Simulation summary

K2NaAlP2 (space group Ibam) by DFT-r2SCAN → density 2.09 g/cm³, energy above competing phases -62 meV/atom, cohesive energy 2.90 eV/atom; vs experimental value: K2NaAlP2 (phase not stated): density 2.1 g/cm³ (orthorhombic, X-ray density)
Lu3HgN (space group Pm-3m) by DFT-r2SCAN → density 12.31 g/cm³, energy above competing phases 16 meV/atom, cohesive energy 4.75 eV/atom, states at Fermi level 0.09 per eV per atom
ordered Mg0.5Hg0.5Te (space group R3m) by DFT-r2SCAN → density 5.76 g/cm³, energy above competing phases 11 meV/atom, cohesive energy 2.30 eV/atom
mullite-type Bi2Fe4O9 by r²SCAN+U → density 6.35 g/cm³; vs experimental value: density 6.51 g/cm³ (orthorhombic, ceramic)
Mn2Fe3Ga3 (space group C2/m) by DFT-r2SCAN → density 7.69 g/cm³, cohesive energy 3.73 eV/atom, states at Fermi level 0.387 per eV per atom
Cu2HgSiSe2S2 (space group C2) by DFT-r2SCAN → density 5.77 g/cm³, energy above competing phases 21 meV/atom, cohesive energy 3.41 eV/atom
BaIn2Sb4 (space group Pnma) by r²SCAN+rVV10 → density 6.22 g/cm³, energy above competing phases 1 meV/atom, cohesive energy 3.17 eV/atom; vs experimental value: density 6.327 g/cm³ (orthorhombic, calculated from lattice parameters)
LaTiGe (space group P4/nmm) by DFT-PBEsol → density 6.44 g/cm³, energy above competing phases 32 meV/atom, states at Fermi level 1.35 per eV per atom
Fe7Al3 (space group C2/m) by DFT-r2SCAN → density 6.36 g/cm³, energy above competing phases 36 meV/atom, cohesive energy 4.52 eV/atom, states at Fermi level 0.41 per eV per atom
La5Mo4O16 (space group P1) by r²SCAN+U → density 6.64 g/cm³, energy above competing phases 19 meV/atom
Ge3Se4 (space group I222) by r²SCAN+rVV10 → density 4.75 g/cm³, cohesive energy 3.43 eV/atom
MgSb2Te4 (space group R-3m) by r²SCAN+rVV10 → density 5.92 g/cm³, energy above competing phases 14 meV/atom, cohesive energy 2.86 eV/atom